First-principles data

| formula | system | theory | remark | lowest-energy charge state over the entire Si<sub>0.75</sub>Ge<sub>0.25</sub> bandgap [e] |
|---|---|---|---|---|
| interstitial O near the SiO<sub>2</sub>/Si<sub>0.75</sub>Ge<sub>0.25</sub>(110) interface, with the Si<sub>0.75</sub>Ge<sub>0.25</sub> strained to Si | 9.2 Å into the Si0.75Ge0.25 from interface 2, bonded to 2 Si at charge 0 | HISS | one site in one model; shallow levels aren't counted | 0.00 |
| Ge interstitial near the interface between HfO<sub>2</sub>/SiO<sub>2</sub> and Si<sub>0.75</sub>Ge<sub>0.25</sub>(001) strained to Si | 0.3 Å into the Si0.75Ge0.25 from interface 4, the lower (001) face of Si0.75Ge0.25 against SiO2, bonded to 3 Ge + 2 Si at charge +2, bonded to 1 Ge + 1 H + 1 Si at charge -1 | HSE06 hybrid DFT | one site in one model; shallow levels aren't counted; the defect moves or rebonds away from this site | 0.00 |
| Ge on Si's site near the interface of pseudomorphic Si0.75Ge0.25 on Si(001) | 2.0 Å on the Si side of interface 1, site bonded to 4 Si atoms | r2SCAN meta-GGA | one site in one model; shallow levels aren't counted | 0.00 |